Simulation summary

optB88-vdW//rev-vdW-DF2 predicts that the reaction Ru(dmbd)(CO)3* → Ru(CO)3* + dmbd* on Ru(10-15) precovered with 1.2 dmbd per nm² (1.69 nm² cell, dmbd: 2,3-dimethylbutadiene) (remark: the same calculation in rev-vdW-DF2 missed its lab check on clean surfaces' barriers; an adsorbed state may be short-lived) has an E$_a$ from the adsorbed reactant of 0.41 eV.